When the ligand transfer O* + SiF4 → O-SiF3* + F*, which hands F to a top Mo atom (originally bonded to 6 O) on α-MoO3 (010), clean surface (1.29 nm² cell) is calculated with rev-vdW-DF2//r2SCAN+rVV10 (remark: not checked against measurements; the slab may be too thin), the adsorption energy before reaction (negative if bound) is -0.18 eV and the energy of reaction, separated reactants to product is 0.68 eV. When chlorine substituted for rhodium at the coincidence interface of RhAl(110) and oxygen-terminated alpha-quartz SiO2(0001) (one solute atom per 1.25 nm², matched at 10:6 surface cells, rotated by 0°, SiO2 strained by 0.9% and -1.1%) is calculated with RPBE (remark: not checked against measurements; an idealized interface, with no sites tried inside the SiO2; the partner has distorted; the solute relaxes over 1 Å off that site), the lowest segregation energy, referenced to a substitutional site in bulk RhAl (negative values favour segregation) is -5.45 eV.